We ran r2SCAN+rVV10 on monoclinic NiPdTaTe3 (No. 11) and found that its shortest Ni–Ni distance is 2.50 Å, its nearest-neighbour Ni–Te distance is 2.53 Å, its nearest-neighbour Ni–Ta distance is 2.63 Å and its nearest-neighbour Pd–Te distance is 2.64 Å.
We ran DFT-r2SCAN on rhombohedral Sc4Co2Ir (No. 166) and found that its nearest-neighbour Sc–Co distance is 2.68 Å and its nearest-neighbour Sc–Ir distance is 2.75 Å.
When tetragonal Sr2Au3InAl4 (No. 115) is calculated with DFT-r2SCAN, the nearest-neighbour Au–Al distance is 2.55 Å, the nearest-neighbour In–Al distance is 2.74 Å and the nearest-neighbour Sr–Al distance is 3.38 Å.
We ran DFT-r2SCAN on PuFeGeH2 (Cmcm) and found that its nearest-neighbour Fe–H distance is 1.80 Å, its nearest-neighbour Pu–H distance is 2.27 Å and its nearest-neighbour Fe–Ge distance is 2.54 Å.
When tetragonal NiCu2Zn (No. 119) is calculated with DFT-r2SCAN, the shortest Cu–Cu distance is 2.52 Å, the nearest-neighbour Ni–Cu distance is 2.52 Å and the nearest-neighbour Ni–Zn distance is 2.52 Å.
When RhIrPd2 (R3m) is calculated with DFT-r2SCAN, the nearest-neighbour Rh–Ir distance is 2.65 Å and the shortest Pd–Pd distance is 2.73 Å.
When tetragonal SnF2 (No. 136) is calculated with DFT-r2SCAN, the nearest-neighbour Sn–F distance is 2.37 Å.
We ran DFT-r2SCAN on Ca2Pt2Au (Immm) and found that its shortest Pt–Pt distance is 2.61 Å, its nearest-neighbour Pt–Au distance is 2.72 Å and its nearest-neighbour Ca–Pt distance is 2.94 Å.
When orthorhombic CaRu4Si2 (No. 65) is calculated with DFT-r2SCAN, the nearest-neighbour Ru–Si distance is 2.43 Å and the nearest-neighbour Ca–Si distance is 3.06 Å.
When trigonal ZnPtIrO6 (No. 163) is calculated with DFT-r2SCAN, the nearest-neighbour Ir–O distance is 1.94 Å, the nearest-neighbour Pt–O distance is 2.00 Å and the nearest-neighbour Zn–O distance is 2.12 Å.
We ran DFT-r2SCAN on trigonal CaAcPuO6 (No. 163) and found that its nearest-neighbour Pu–O distance is 2.00 Å, its nearest-neighbour Ca–O distance is 2.32 Å and its nearest-neighbour Ac–O distance is 2.54 Å.
When tetragonal HfZr2As2 (No. 127) is calculated with DFT-r2SCAN, the nearest-neighbour Zr–As distance is 2.73 Å and the nearest-neighbour Hf–As distance is 2.77 Å.
We ran DFT-r2SCAN on Sr2ZnTe2F2 (P-4m2) and found that its nearest-neighbour Sr–F distance is 2.51 Å and its nearest-neighbour Zn–Te distance is 2.66 Å.
When orthorhombic Rb2CuBrCl3 (No. 41) is calculated with r2SCAN+rVV10, the nearest-neighbour Cu–Cl distance is 2.27 Å, the nearest-neighbour Cu–Br distance is 2.54 Å and the nearest-neighbour Rb–Cl distance is 3.30 Å.
We ran r2SCAN+U on Na2BaNpF8 (I-4m2) and found that its nearest-neighbour Np–F distance is 2.28 Å, its nearest-neighbour Na–F distance is 2.50 Å and its nearest-neighbour Ba–F distance is 2.60 Å.
When NbCoNi2 (Amm2) is calculated with DFT-r2SCAN, the shortest Ni–Ni distance is 2.46 Å, the shortest Co–Co distance is 2.47 Å, the nearest-neighbour Co–Ni distance is 2.47 Å, the nearest-neighbour Nb–Co distance is 2.55 Å and the nearest-neighbour Nb–Ni distance is 2.55 Å.
We ran DFT-r2SCAN on YNi2Ge (R-3m) and found that its nearest-neighbour Ni–Ge distance is 2.38 Å and its nearest-neighbour Y–Ni distance is 2.79 Å.
We ran DFT-r2SCAN on monoclinic Fr3TlF6 (No. 14) and found that its nearest-neighbour Tl–F distance is 2.18 Å and its nearest-neighbour Fr–F distance is 2.93 Å.
We ran r2SCAN+rVV10 on tetragonal ZrP2S8 (No. 118) and found that its nearest-neighbour P–S distance is 1.99 Å, its shortest S–S distance is 2.06 Å and its nearest-neighbour Zr–S distance is 2.60 Å.
When triclinic SrWO2N (No. 1) is calculated with DFT-r2SCAN, the nearest-neighbour W–N distance is 1.85 Å, the nearest-neighbour W–O distance is 1.93 Å and the nearest-neighbour Sr–O distance is 2.70 Å.
We ran r2SCAN+U on orthorhombic RaYb2CoO5 (No. 71) and found that its nearest-neighbour Co–O distance is 1.88 Å, its nearest-neighbour Yb–O distance is 2.22 Å and its nearest-neighbour Ra–O distance is 2.89 Å.
When tetragonal Zr4Ag3Au (No. 99) is calculated with DFT-r2SCAN, the shortest Ag–Ag distance is 2.88 Å, the nearest-neighbour Zr–Au distance is 2.89 Å and the nearest-neighbour Zr–Ag distance is 2.92 Å.
When orthorhombic C10H10AgF6N4PS (No. 18) is calculated with r2SCAN+rVV10, the nearest-neighbour C–H distance is 1.08 Å, the nearest-neighbour C–N distance is 1.33 Å, the nearest-neighbour P–F distance is 1.61 Å, the nearest-neighbour C–S distance is 1.82 Å and the nearest-neighbour Ag–N distance is 2.30 Å.
When orthorhombic Ag6Au5Sn (No. 71) is calculated with DFT-r2SCAN, the shortest Ag–Ag distance is 2.88 Å, the nearest-neighbour Ag–Au distance is 2.89 Å, the shortest Au–Au distance is 2.90 Å and the nearest-neighbour Au–Sn distance is 2.91 Å.